r2SCAN ΔSCF on r2SCAN+rVV10 geometries gives an F atom (in F5Mo; bonded to Mo, and to In of the surface; F-Mo 2.08 Å, F-surface In 2.12 Å) of reacted MoF6 (split into F5MoO (with O from the slab, on In) and F (on In)) on fluorinated bixbyite In2O3(111), with 3.4 bridging F per nm² (coverage 0.56 per nm²) (remark: not checked against measurements; other products may be lower) a core-level F 1s binding-energy shift (relative to F bonded to Mo in gaseous MoF6) of -2.77 eV, an initial-state part of the F 1s shift (relative to F bonded to Mo in gaseous MoF6) of -1.92 eV and a final-state (screening) part of the F 1s shift (relative to F bonded to Mo in gaseous MoF6) of -0.85 eV.
HSE06 ΔSCF on r2SCAN+rVV10 geometries predicts that an F atom (in C4F3; bonded to C; F-C 1.36 Å; one of 2 alike) of reacted hexafluorobutadiene (split into 3 × F (on La) and C4F3 (on La and O)) on bare hexagonal La2O3(0001) (coverage 0.83 per nm²) (remark: not checked against measurements; other products may be lower; a little less sure, as it converged slowly) has a core-level F 1s binding-energy shift (relative to F bonded to C in gaseous C4F6, a weighted mean over 6 such atoms) of -2.79 eV.